| formula | symmetry | method | result |
|---|---|---|---|
| TaAsP | P2/c | PET-MAD-S 1.6 (machine-learned potential) | polycrystalline shear modulus in the Voigt-Reuss-Hill approximation 88.59 GPa; Hill-averaged Young's modulus 217.2 GPa; VRH Poisson's ratio 0.226; longitudinal wave velocity of the polycrystalline aggregate 5.175 km s⁻¹; transverse elastic wave velocity in the polycrystal 3.080 km s⁻¹; elastic Debye temperature θ_D 394.8 K |
| tetragonal ordered In0.25Ga0.5Al0.25As | P-42m | DFT-r2SCAN | polycrystalline shear modulus in the Voigt-Reuss-Hill approximation 40.25 GPa; Hill-averaged Young's modulus 101.0 GPa; elastic stiffness c11 104.3 GPa; elastic stiffness c12 50.08 GPa; elastic stiffness c13 50.42 GPa |
| D019 Mn3Ga | - | MACE-MPA-0 (machine-learned potential) | polycrystalline shear modulus in the Voigt-Reuss-Hill approximation 60.10 GPa; Hill-averaged Young's modulus 145.4 GPa; elastic stiffness c11 188.6 GPa; elastic stiffness c12 76.86 GPa; elastic stiffness c13 9.76 GPa; elastic stiffness c33 187.8 GPa |
| trigonal CuPdAu7 | P-31m | EAM (force field) | polycrystalline shear modulus in the Voigt-Reuss-Hill approximation 32.85 GPa; Hill-averaged Young's modulus 92.50 GPa; frequency of the highest optical mode at Γ in the computed cell 164.3 cm-1; configurational energy (P312 ordering taken as zero) 1.089 meV per atom; VRH Poisson's ratio 0.408; longitudinal wave velocity of the polycrystalline aggregate 3.462 km s⁻¹ |
| orthorhombic Na2MgCl2Br2 | Cmmm | SevenNet-0+D3(BJ) (machine-learned potential) | polycrystalline shear modulus in the Voigt-Reuss-Hill approximation 12.18 GPa; Hill-averaged Young's modulus 30.63 GPa; VRH Poisson's ratio 0.257; longitudinal wave velocity of the polycrystalline aggregate 3.595 km s⁻¹; transverse elastic wave velocity in the polycrystal 2.055 km s⁻¹; elastic Debye temperature θ_D 233.2 K |
| orthorhombic lanthanum scandate (LaScO3) | Imma | DFT-PBEsol | polycrystalline shear modulus in the Voigt-Reuss-Hill approximation 79.26 GPa; Hill-averaged Young's modulus 204.5 GPa; VRH Poisson's ratio 0.290; longitudinal wave velocity of the polycrystalline aggregate 6.751 km s⁻¹; transverse elastic wave velocity in the polycrystal 3.672 km s⁻¹ |
| monoclinic Li3Au8 | C2/m | SevenNet-0 (machine-learned potential) | polycrystalline shear modulus in the Voigt-Reuss-Hill approximation 15.25 GPa; Hill-averaged Young's modulus 43.42 GPa; VRH Poisson's ratio 0.424; longitudinal wave velocity of the polycrystalline aggregate 2.854 km s⁻¹; transverse elastic wave velocity in the polycrystal 1.037 km s⁻¹; elastic Debye temperature θ_D 136.4 K |
| LaAg6Si2 | P4/mmm | PET-OMAD-S (machine-learned potential) | polycrystalline shear modulus in the Voigt-Reuss-Hill approximation 33.58 GPa; Hill-averaged Young's modulus 90.64 GPa; elastic stiffness c11 135.5 GPa; elastic stiffness c12 68.38 GPa; elastic stiffness c13 92.85 GPa; elastic stiffness c33 128.2 GPa |
| cubic Ag2Sn3Pb | Pn-3m | PET-OMat-S (machine-learned potential) | polycrystalline shear modulus in the Voigt-Reuss-Hill approximation 3.14 GPa; Hill-averaged Young's modulus 9.20 GPa; elastic stiffness c11 60.40 GPa; elastic stiffness c12 37.53 GPa; elastic stiffness c44 0.78 GPa; VRH Poisson's ratio 0.466 |
| tetragonal VRh2 | I4/mmm | MACE-MPA-0 (machine-learned potential) | polycrystalline shear modulus in the Voigt-Reuss-Hill approximation 95.07 GPa; Hill-averaged Young's modulus 248.5 GPa; elastic stiffness c11 375.2 GPa; elastic stiffness c12 96.47 GPa; elastic stiffness c13 159.1 GPa; elastic stiffness c33 352.0 GPa |
| tetragonal ScB4N5 | I-4 | SevenNet-l3i5 (machine-learned potential) | polycrystalline shear modulus in the Voigt-Reuss-Hill approximation 131.9 GPa; Hill-averaged Young's modulus 338.8 GPa; elastic stiffness c11 419.8 GPa; elastic stiffness c12 167.1 GPa; elastic stiffness c13 184.1 GPa; elastic stiffness c33 454.4 GPa |
| monoclinic PdAg2Sn4 | C2/m | PET-OMat-S (machine-learned potential) | polycrystalline shear modulus in the Voigt-Reuss-Hill approximation 18.43 GPa; Hill-averaged Young's modulus 50.28 GPa; VRH Poisson's ratio 0.364; longitudinal wave velocity of the polycrystalline aggregate 3.253 km s⁻¹; transverse elastic wave velocity in the polycrystal 1.505 km s⁻¹; elastic Debye temperature θ_D 176.9 K |
| Ti5Ge3Se | P63/mcm | MACE-MPA-0 (machine-learned potential) | polycrystalline shear modulus in the Voigt-Reuss-Hill approximation 75.65 GPa; Hill-averaged Young's modulus 195.2 GPa; elastic stiffness c11 271.6 GPa; elastic stiffness c12 112.1 GPa; elastic stiffness c13 102.2 GPa; elastic stiffness c33 226.8 GPa |
| rhombohedral GaB4NP4 | R3m | MACE-MPA-0 (machine-learned potential) | polycrystalline shear modulus in the Voigt-Reuss-Hill approximation 50.81 GPa; Hill-averaged Young's modulus 137.4 GPa; elastic stiffness c11 213.9 GPa; elastic stiffness c12 117.6 GPa; elastic stiffness c13 124.0 GPa; elastic stiffness c33 241.4 GPa |
| cubic V4N | Pm-3m | SevenNet-0 (machine-learned potential) | polycrystalline shear modulus in the Voigt-Reuss-Hill approximation 60.23 GPa; Hill-averaged Young's modulus 170.1 GPa; elastic stiffness c11 433.6 GPa; elastic stiffness c12 267.4 GPa; elastic stiffness c44 48.45 GPa; VRH Poisson's ratio 0.412 |
| CrIrGa | P3m1 | MACE-MPA-0 (machine-learned potential) | polycrystalline shear modulus in the Voigt-Reuss-Hill approximation 62.53 GPa; Hill-averaged Young's modulus 167.1 GPa; elastic stiffness c11 268.0 GPa; elastic stiffness c12 123.8 GPa; elastic stiffness c13 104.8 GPa; elastic stiffness c33 325.1 GPa |
| rhombohedral MgCdZn5O7 | R3m | MACE-MPA-0 (machine-learned potential) | polycrystalline shear modulus in the Voigt-Reuss-Hill approximation 36.63 GPa; Hill-averaged Young's modulus 99.56 GPa; elastic stiffness c11 179.0 GPa; elastic stiffness c12 87.32 GPa; elastic stiffness c13 79.39 GPa; elastic stiffness c33 208.6 GPa |
| orthorhombic BaSr4La | Amm2 | PET-OMat-S (machine-learned potential) | polycrystalline shear modulus in the Voigt-Reuss-Hill approximation 4.79 GPa; Hill-averaged Young's modulus 12.73 GPa; VRH Poisson's ratio 0.329; longitudinal wave velocity of the polycrystalline aggregate 2.378 km s⁻¹; transverse elastic wave velocity in the polycrystal 1.202 km s⁻¹; elastic Debye temperature θ_D 107.3 K |
| tetragonal Sc5RhAg4 | P4/mmm | PET-OMAD-S (machine-learned potential) | polycrystalline shear modulus in the Voigt-Reuss-Hill approximation 33.05 GPa; Hill-averaged Young's modulus 88.72 GPa; elastic stiffness c11 118.5 GPa; elastic stiffness c12 82.70 GPa; elastic stiffness c13 81.24 GPa; elastic stiffness c33 115.4 GPa |
| cubic Ti6RhPd | Pm-3 | DFT-r2SCAN | polycrystalline shear modulus in the Voigt-Reuss-Hill approximation 12.87 GPa; Hill-averaged Young's modulus 37.54 GPa; elastic stiffness c11 191.1 GPa; elastic stiffness c12 132.7 GPa; elastic stiffness c44 6.89 GPa; VRH Poisson's ratio 0.459 |
| Fe6Cu3PdNi2 | P4/mmm | SevenNet-0 (machine-learned potential) | polycrystalline shear modulus in the Voigt-Reuss-Hill approximation 56.59 GPa; Hill-averaged Young's modulus 153.9 GPa; elastic stiffness c11 344.3 GPa; elastic stiffness c12 76.15 GPa; elastic stiffness c13 134.8 GPa; elastic stiffness c33 266.1 GPa |
| monoclinic La2Pd2Cu | C2/m | PET-MAD-S 1.6 (machine-learned potential) | polycrystalline shear modulus in the Voigt-Reuss-Hill approximation 11.95 GPa; Hill-averaged Young's modulus 32.62 GPa; VRH Poisson's ratio 0.365; longitudinal wave velocity of the polycrystalline aggregate 2.643 km s⁻¹; transverse elastic wave velocity in the polycrystal 1.219 km s⁻¹; elastic Debye temperature θ_D 144.0 K |
| Np2Rh2Sn | P4/mbm | PET-OMat-S (machine-learned potential) | polycrystalline shear modulus in the Voigt-Reuss-Hill approximation 32.16 GPa; Hill-averaged Young's modulus 88.29 GPa; elastic stiffness c11 158.8 GPa; elastic stiffness c12 102.0 GPa; elastic stiffness c13 95.76 GPa; elastic stiffness c33 137.9 GPa |
| cubic PdPt3Si8 | Pm-3m | SevenNet-l3i5 (machine-learned potential) | polycrystalline shear modulus in the Voigt-Reuss-Hill approximation 17.32 GPa; Hill-averaged Young's modulus 50.12 GPa; elastic stiffness c11 174.4 GPa; elastic stiffness c12 148.6 GPa; elastic stiffness c44 21.09 GPa; VRH Poisson's ratio 0.447 |
| Ni3Cu2Co2 | C2/m | MACE-MPA-0 (machine-learned potential) | polycrystalline shear modulus in the Voigt-Reuss-Hill approximation 86.26 GPa; Hill-averaged Young's modulus 223.9 GPa; VRH Poisson's ratio 0.298; longitudinal wave velocity of the polycrystalline aggregate 5.797 km s⁻¹; transverse elastic wave velocity in the polycrystal 3.109 km s⁻¹; elastic Debye temperature θ_D 462.1 K |
| hexagonal La2AuHgSi2 | P-6m2 | SevenNet-0 (machine-learned potential) | polycrystalline shear modulus in the Voigt-Reuss-Hill approximation 19.48 GPa; Hill-averaged Young's modulus 53.65 GPa; elastic stiffness c11 109.9 GPa; elastic stiffness c12 75.57 GPa; elastic stiffness c13 55.82 GPa; elastic stiffness c33 80.52 GPa |
| rhombohedral Li2CaAg2Bi2 | R-3m | PET-OMAD-S (machine-learned potential) | polycrystalline shear modulus in the Voigt-Reuss-Hill approximation 19.58 GPa; Hill-averaged Young's modulus 50.59 GPa; elastic stiffness c11 90.43 GPa; elastic stiffness c12 32.51 GPa; elastic stiffness c13 17.69 GPa; elastic stiffness c33 59.73 GPa |
| monoclinic HfGe2Si3N8 | Cc | PET-MAD-S 1.6 (machine-learned potential) | polycrystalline shear modulus in the Voigt-Reuss-Hill approximation 94.22 GPa; Hill-averaged Young's modulus 242.2 GPa; VRH Poisson's ratio 0.285; longitudinal wave velocity of the polycrystalline aggregate 7.817 km s⁻¹; transverse elastic wave velocity in the polycrystal 4.285 km s⁻¹; elastic Debye temperature θ_D 620.9 K |
| tetragonal LaCuCoP2 | I-4m2 | PET-OMat-S (machine-learned potential) | polycrystalline shear modulus in the Voigt-Reuss-Hill approximation 45.15 GPa; Hill-averaged Young's modulus 115.6 GPa; elastic stiffness c11 217.3 GPa; elastic stiffness c12 57.34 GPa; elastic stiffness c13 76.97 GPa; elastic stiffness c33 72.60 GPa |
| Tl3MnCl5 | I4/mcm | DFT-PBEsol | polycrystalline shear modulus in the Voigt-Reuss-Hill approximation 8.63 GPa; Hill-averaged Young's modulus 22.76 GPa; elastic stiffness c11 29.42 GPa; elastic stiffness c12 13.32 GPa; elastic stiffness c13 18.35 GPa; elastic stiffness c33 30.06 GPa |
| monoclinic lithium orthoniobate (Li3NbO4) | C2/m | MACE-MPA-0+D3(BJ) (machine-learned potential) | polycrystalline shear modulus in the Voigt-Reuss-Hill approximation 58.45 GPa; Hill-averaged Young's modulus 149.0 GPa; VRH Poisson's ratio 0.275; longitudinal wave velocity of the polycrystalline aggregate 6.910 km s⁻¹; transverse elastic wave velocity in the polycrystal 3.853 km s⁻¹; elastic Debye temperature θ_D 605.8 K |
| rhombohedral MgIn2SiO6 | R-3 | MACE-MPA-0 (machine-learned potential) | polycrystalline shear modulus in the Voigt-Reuss-Hill approximation 87.17 GPa; Hill-averaged Young's modulus 219.1 GPa; elastic stiffness c11 315.1 GPa; elastic stiffness c12 122.7 GPa; elastic stiffness c13 57.16 GPa; elastic stiffness c33 265.9 GPa |